DFT results

r2SCAN run on AuRhO2 (P63/mmc, no. 194) finished: Rh–O nearest-neighbor distance = 2.05 Å, Au–O nearest-neighbor distance = 2.06 Å
r2SCAN run on K3H5P4O14 (C2/c, no. 15) finished: mean K Bader volume = 20.3 Å^3, mean H Bader volume = 1.3 Å^3, mean P Bader volume = 2.9 Å^3, mean O Bader volume = 17.6 Å^3